## gas-phase dissociative electron attachment e⁻ + SnMe3(acac) → SnMe3 + acac⁻, acac: acetylacetonato
B2GP-PLYP-D3(BJ)//ωB97X-D3(BJ) results
remark: not checked against measurements
minimum energy thermochemically required for the reaction at 0 K: 0.58 eV

## gas-phase dissociative ionization e⁻ + InMe(NEtMe) → InMe⁺ + NEtMe + 2 e⁻
PBE0-D3(BJ)//ωB97X-D3(BJ) results
remark: not checked against measurements
minimum energy thermochemically required for the reaction at 0 K: 8.31 eV

## electron-impact cracking of InHI gas to InH⁺ + I + 2e⁻
CCSD(T)//ωB97X-D3(BJ) results
remark: not checked against measurements
minimum energy thermochemically required for the reaction at 0 K: 9.54 eV

## N⁺ production in the gas phase through e⁻ + NH → N⁺ + H + 2e⁻
r²SCAN-D4//ωB97X-D3(BJ) results
remark: not checked against measurements
minimum energy thermochemically required for the reaction at 0 K: 18.22 eV

## gas-phase ion-pair formation e⁻ + Au(CNMe) → Au⁺ + CNMe⁻ (as loosely held pieces) + e⁻, CNMe: methyl isocyanide
CCSD(T)//ωB97X-D3(BJ) results
remark: not checked against measurements
minimum energy thermochemically required for the reaction at 0 K: 10.29 eV

## the gas-phase dissociative electron attachment e⁻ + SiMe2(OSiH3) → SiMe(OSiH3)⁻ + CH3
r²SCAN-D4//ωB97X-D3(BJ) results
remark: not checked against measurements
minimum energy thermochemically required for the reaction at 0 K: 1.83 eV

## ion-pair production in the gas phase (e + CHCl2I → CCl2I⁺ + H⁻ + e)
PBE0-D3(BJ)//ωB97X-D3(BJ) results
remark: not checked against measurements
minimum energy thermochemically required for the reaction at 0 K: 10.96 eV

## gas-phase dissociative electron attachment e⁻ + SnH2(NMe3) → SnH(NMe3) + H⁻
r²SCAN-D4//ωB97X-D3(BJ) results
remark: not checked against measurements
minimum energy thermochemically required for the reaction at 0 K: 2.01 eV

## gas-phase dissociative ionization e⁻ + SiF3(OPh) → SiF2(OPh)⁺ + F + 2 e⁻
ωB97M-V//ωB97X-D3(BJ) results
remark: not checked against measurements
minimum energy thermochemically required for the reaction at 0 K: 14.79 eV

## dissociative electron attachment to gas-phase ReCl5 yielding ReCl4⁻ + Cl
r²SCAN-D4//ωB97X-D3(BJ) results
remark: not checked against measurements
minimum energy thermochemically required for the reaction at 0 K: -0.37 eV

## the gas-phase dissociative electron attachment e⁻ + IrH2F2 → IrH2F⁻ + F
PBE0-D3(BJ)//ωB97X-D3(BJ) results
remark: not checked against measurements
minimum energy thermochemically required for the reaction at 0 K: 1.88 eV

## gas-phase dissociative ionization e⁻ + CF3OCF=CF2 → CF3O⁺ (much stretched) + C2F3 + 2 e⁻, parent molecule: perfluoro(methyl vinyl ether)
PBE0-D3(BJ)//ωB97X-D3(BJ) results
remark: DFT may falsely share the charge between the ion's pieces
minimum energy thermochemically required for the reaction at 0 K: 17.37 eV